{"formula": "CNNbW", "sg": "Pmm2", "case": "+6.75% shear strain between [010] and [001]", "xc": "DFT-PBEsol", "theoretical band gap [eV]": 0.00}
{"formula": "γ-MoC", "sg": "P-6m2", "case": "+1.5% shear strain between [1-100] and [11-20]", "experiment": "unstrained MoC (phase not stated): band gap = 0 eV (a metal, no gap)", "xc": "DFT-PBE", "theoretical band gap [eV]": 0.00}
{"formula": "3C-gallium phosphide", "experiment": "band gap = 2.26 eV (zinc blende, indirect)", "xc": "PBE0@PBE", "theoretical band gap [eV]": 2.91}
{"formula": "Au₂BaO₅Y", "sg": "P4/mmm", "xc": "DFT-PBE", "theoretical band gap [eV]": 0.00}
{"formula": "Li2CoCl4", "sg": "Cmmm", "case": "+1.5% uniaxial strain along [010], other dimensions held", "xc": "r2SCANh", "remark": "doubtful: the cells may differ in a second way, such as a distortion that only some of them made, so their differences needn't come from the stated change", "theoretical band gap [eV]": 2.63}
{"formula": "AlBN₂", "sg": "P6̄m2", "case": "at 4 GPa", "xc": "PW91", "theoretical band gap [eV]": 2.02}
{"formula": "β-silicon carbide", "case": "+3% biaxial strain in the (110) plane", "experiment": "unstrained SiC (3C, F-43m): band gap = 2.42 eV (indirect, cryogenic temperature)", "xc": "GW (G₀W₀@PBE)", "theoretical band gap [eV]": 1.86}
{"formula": "NbO₄V", "sg": "Cmmm", "xc": "rSCAN", "theoretical band gap [eV]": 0.00}